Simulation summary

| crystal | symmetry | system | method | remark | energy relative to the P6/mmm ordering [meV/atom] |
|---|---|---|---|---|---|
| YSiGe | P-6m2 | P-6m2 ordering, 33% unlike pairs | DFT (PBEsol) | - | -0.779 |
| MgSiB4 | Cmmm | - | TM | doubtful: it includes the strain energy of another functional's geometry | -4.340 |